When a (010) slab of AlAs3GaIn (Imm2) (4.2 Å thick layer) is calculated with RPBE (remark: doubtful: it includes the strain energy of another functional's geometry), the surface energy per unit area is 0.3 J m⁻². We ran PET-MAD-S 1.6+D3(BJ) (machine-learned potential) on a (11-20) slab of anti-CdCl2-type Cs2O (10.3 Å thick layer) and found that its surface energy per unit area is 0.3 J m⁻².